HSE06 run on Si on Hf's site near the interface of monoclinic HfO2(001) on amorphous SiO2, d = 3.9 Å from interface 1 into the monoclinic HfO2 layer, site with 7 O nearest neighbours (remark: one site in one model; this method missed its lab check) finished: trap level E_t(0/-2) above E_V of monoclinic HfO2 = 4.92 eV, thermodynamic transition level (0/-2) below the monoclinic HfO2 CBM = 0.76 eV, 0/-2 CTL referenced to the VBM of amorphous SiO2 = 5.48 eV, depth of the (0/-2) defect level below the conduction band edge of amorphous SiO2 = 1.99 eV